Calculated properties

## bare zinc-blende ZnS(110), surface Zn atom (bonded to 3 S, and to O of the adsorbate; 2.0 Å below the adsorbate-free surface's top heavy atom) beside reacted O3 (split into 3 × O (on S and Zn)), at a coverage of 0.82/nm²
r²SCAN+rVV10 results
remark: other products may be lower
shortest Zn–S bond length: 2.32 Å
maximum bond distance r_max(Zn–S): 2.35 Å
Zn–O bond length to the adsorbate: 1.99 Å